r2SCAN run on NaNbS6 [Cc] finished: average QTAIM atomic volume of Na = 10.2 Å3, average QTAIM atomic volume of Nb = 11.6 Å3, average QTAIM atomic volume of S = 25.2 Å3
r2SCAN+rVV10 run on Sr2Sc3Bi4 [P21/c] finished: average QTAIM atomic volume of Sr = 20.4 Å3, average QTAIM atomic volume of Sc = 14.0 Å3, average QTAIM atomic volume of Bi = 44.4 Å3